{"formula": "ZrTi2N3", "sg": "P-3m1", "case": "Mn substituting for Ti, 1 in 8", "xc": "PBE", "density of states within about 0.4 eV of the Fermi energy [states/eV per atom]": 0.437, "spin polarization ratio near the Fermi energy [%]": 9.95, "total magnetic moment per cell [μB]": 3.865, "largest local magnetic moment (spin contribution) [μB]": 3.784}
{"formula": "A15 GaMo₃", "case": "Pb substituting for Ga (Pb_Ga), 1 in 8", "xc": "LDA", "density of states within about 0.4 eV of the Fermi energy [states/eV per atom]": 0.483}
{"formula": "NbWSe₄ (niobium tungsten selenide)", "sg": "#187", "case": "under -2.4% of biaxial strain in the (0001) plane", "xc": "LDA", "density of states within about 0.4 eV of the Fermi energy [states/eV per atom]": 0.427}
{"formula": "GaAl5N3As3", "sg": "P3m1", "xc": "PBE+D4", "density of states within about 0.4 eV of the Fermi energy [states/eV per atom]": 0.085}
{"formula": "Sn4Si4C5Ge3", "sg": "Pm", "case": "neutral Si vacancy (site 2 of 4), 32-atom cell", "xc": "PBEsol", "density of states within about 0.4 eV of the Fermi energy [states/eV per atom]": 0.169}
{"formula": "GeMoSi₇W₃", "sg": "#25", "case": "neutral Ge on the W site (Ge_W) (next to 1 Ge and 9 Si), 24-atom cell", "xc": "LAK", "density of states within about 0.4 eV of the Fermi energy [states/eV per atom]": 0.267}
{"formula": "Eu-Al compound EuAl₄", "sg": "#139", "xc": "PBEsol", "density of states within about 0.4 eV of the Fermi energy [states/eV per atom]": 0.689, "spin polarization ratio near the Fermi energy [%]": 49.77, "largest local magnetic moment (spin contribution) [μB]": 6.713}
{"formula": "NbMoSe₄ (niobium molybdenum selenide)", "sg": "#187", "case": "neutral Mo vacancy defect (v_Mo), 24-atom cell", "xc": "r2SCAN+rVV10", "density of states within about 0.4 eV of the Fermi energy [states/eV per atom]": 0.704}
{"formula": "ruthenium aluminide", "sg": "#166", "case": "neutral Ru vacancy defect (v_Ru), under +1% of biaxial strain in the (111) plane, 32-atom cell", "xc": "PBE", "density of states within about 0.4 eV of the Fermi energy [states/eV per atom]": 0.732}
{"formula": "GeSiTa₂", "sg": "#44", "case": "neutral native Si interstitial (Siᵢ), 32-atom cell", "xc": "PBE+rVV10L", "density of states within about 0.4 eV of the Fermi energy [states/eV per atom]": 0.454}
{"formula": "δ-hafnium mononitride", "case": "Sn substituting for Hf (Sn_Hf), 1 in 27", "xc": "r2SCAN", "density of states within about 0.4 eV of the Fermi energy [states/eV per atom]": 0.277}
{"formula": "BaPtSb (barium platinum antimonide)", "sg": "#187", "xc": "WC", "remark": "doubtful", "density of states within about 0.4 eV of the Fermi energy [states/eV per atom]": 0.570}
{"formula": "CCdSiTe", "sg": "#156", "xc": "PBEsol", "density of states within about 0.4 eV of the Fermi energy [states/eV per atom]": 0.261}
{"formula": "CNTaTi", "sg": "#160", "case": "P substituting for N (P_N), 25% P", "xc": "r2SCAN", "density of states within about 0.4 eV of the Fermi energy [states/eV per atom]": 0.316}
{"formula": "Ba₃P (barium phosphide)", "sg": "#162", "case": "K substituting for Ba (K_Ba), 1 in 18", "xc": "r2SCAN", "density of states within about 0.4 eV of the Fermi energy [states/eV per atom]": 0.990}
{"formula": "Mn-Pt-Ni compound MnPt₂Ni₉", "sg": "#10", "case": "neutral Ni vacancy defect (v_Ni) (site 1 of 4), 24-atom cell", "xc": "PBEsol", "density of states within about 0.4 eV of the Fermi energy [states/eV per atom]": 1.356, "spin polarization ratio near the Fermi energy [%]": -35.16, "total magnetic moment per cell [μB]": 18.41, "largest local magnetic moment (spin contribution) [μB]": 3.209}
{"formula": "LiOsO3", "sg": "R-3c", "case": "Bi substituting for Os, 1 in 8", "xc": "r2SCAN", "density of states within about 0.4 eV of the Fermi energy [states/eV per atom]": 0.516}
{"formula": "Si4Ge3Sn", "sg": "P3m1", "xc": "optB86b-vdW", "density of states within about 0.4 eV of the Fermi energy [states/eV per atom]": 0.106}
{"formula": "alpha-pentatantalum trisilicide", "sg": "#140", "case": "Sb substituting for Si (Sb_Si) (9-fold site), 16.7% Sb", "xc": "LDA", "density of states within about 0.4 eV of the Fermi energy [states/eV per atom]": 0.443}
{"formula": "AlGaPSb", "sg": "#160", "case": "O substituting for P (O_P), 1 in 7", "xc": "r2SCAN", "density of states within about 0.4 eV of the Fermi energy [states/eV per atom]": 0.117}
{"formula": "Li-Mg-Ag compound LiMgAg₂", "sg": "#123", "xc": "PBEsol", "density of states within about 0.4 eV of the Fermi energy [states/eV per atom]": 0.343}
{"formula": "CHgSeSi", "case": "neutral Si on the Se site (Si_Se) in a sheet, under +1.5% of biaxial strain in its plane, 36-atom cell", "xc": "PBE", "density of states within about 0.4 eV of the Fermi energy [states/eV per atom]": 0.287}
{"formula": "Mn-Fe compound MnFe₃", "sg": "#166", "xc": "r2SCAN", "density of states within about 0.4 eV of the Fermi energy [states/eV per atom]": 0.887, "spin polarization ratio near the Fermi energy [%]": 36.47, "largest local magnetic moment (spin contribution) [μB]": 2.360}
{"formula": "titanium disilicide", "sg": "#15", "case": "In substituting for Si (In_Si) (12-fold site), 1 in 20", "xc": "PBE", "density of states within about 0.4 eV of the Fermi energy [states/eV per atom]": 0.287}
{"formula": "Co-Cu-Al compound CoCuAl₄", "sg": "#123", "xc": "SCAN", "density of states within about 0.4 eV of the Fermi energy [states/eV per atom]": 0.450}
{"formula": "NbWS₄ (niobium tungsten sulfide)", "case": "two-dimensional (2D) nanosheet", "xc": "r2SCAN", "density of states within about 0.4 eV of the Fermi energy [states/eV per atom]": 0.389}
{"formula": "B₂P₂Ta₃W₃", "sg": "#38", "xc": "PBEsol", "density of states within about 0.4 eV of the Fermi energy [states/eV per atom]": 0.512}
{"formula": "TaWMo2Se8", "sg": "P3m1", "xc": "LDA", "density of states within about 0.4 eV of the Fermi energy [states/eV per atom]": 0.205}
{"formula": "Ni₂Cu₂N (nickel copper nitride)", "sg": "#123", "xc": "r2SCAN", "remark": "doubtful", "density of states within about 0.4 eV of the Fermi energy [states/eV per atom]": 0.474, "spin polarization ratio near the Fermi energy [%]": -48.05}
{"formula": "V2Mo8Ge3Si3", "sg": "C2", "xc": "LDA", "density of states within about 0.4 eV of the Fermi energy [states/eV per atom]": 0.644}
{"formula": "Al₃As₂Ga₅N₃Sb₃", "sg": "#156", "xc": "MS2", "density of states within about 0.4 eV of the Fermi energy [states/eV per atom]": 0.192}
{"formula": "ThCr₂B₆ (thorium chromium boride)", "sg": "#71", "case": "F substituting for B (F_B) (site 2 of 2), 16.7% F", "xc": "PBEsol", "density of states within about 0.4 eV of the Fermi energy [states/eV per atom]": 0.481, "spin polarization ratio near the Fermi energy [%]": 7.03, "total magnetic moment per cell [μB]": 1.389}